Simulation summary

With LAK on r2SCAN geometries, we obtain for a Ga atom (bonded to 4 O; 3.65 Å from the defect) at an O vacancy (charge 0; the missing O was bonded to 1 Ga and 2 Zn; nearest metals Ga at 1.5 Å, Zn at 1.7 Å, Zn at 2.8 Å, In at 3.1 Å and Ga at 3.6 Å) in InGaZnO4 in a low-density amorphous state at 4.75 g/cm³ (remark: such values missed their lab check; a learned potential made the glass) a NQCC C_Q for Ga-71 of 20.1 MHz.